When the (010) facet of CsCNSe (Pnma, orthorhombic) (thickness t = 12.7 Å) is calculated with WC (remark: doubtful: it includes the strain energy of another functional's geometry), the surface energy is 0.1 J/m2.
When the (010) facet of La$_{3}$Rh$_{4}$Ga$_{2}$ (C2/m, monoclinic) (thickness t = 8.4 Å) is calculated with PBEsol, the surface energy is 1.3 J/m2.
When the (100) facet of Ni$_{5}$O$_{8}$ (C2/m, monoclinic) (thickness t = 9.0 Å) is calculated with PET-OMat-S (machine-learned potential) (remark: not the ground state), the surface energy is 0.8 J/m2.
We ran r2SCAN on the (11-20) facet of Pd$_{2}$CuIn (P3m1, trigonal) (thickness t = 5.8 Å) and found that its surface energy is 1.0 J/m2.